4H-SiC (P63mc) (+1% biaxial strain in the (0001) plane) was studied in GLLB-SC (remark: doubtful: the result may have an error that comes from the set-up or the analysis), where its m_e* equals 0.37 m0. Measurements on unstrained SiC (4H, P63mc) find an electron mass of 0.4 m_e (per valley with 3 valleys, used for Richardson constant on (0001)).